Simulation summary

the reaction SiH(CH3)3* → Si(CH3)3* + H* on Ru(0001) precovered with 1.3 hfac per nm², 1.59 nm² cell, hfac: hexafluoroacetylacetonate | harmonic transition-state theory on r2SCAN+rVV10//rev-vdW-DF2 (remark: the same calculation in rev-vdW-DF2 missed its lab check on clean surfaces' barriers; any barrier to entering the layer is left out; no saddle was found on the path; may be too fast, as any rise to the separated fragments isn't counted) | log10 γ (reaction probability per gas-phase collision with the surface, no blocking by the layer, 300 °C): 0.0